Cd₂Mg₅O₇ (R3m)
functional: DFT-r2SCAN
computed smallest valence-to-conduction band gap at the same k-point: 1.500 eV

CaO
functional: DFT (LDA)
computed smallest valence-to-conduction band gap at the same k-point: 3.860 eV
observed: smallest direct gap 6.88 eV (NaCl structure, 2 K, at X)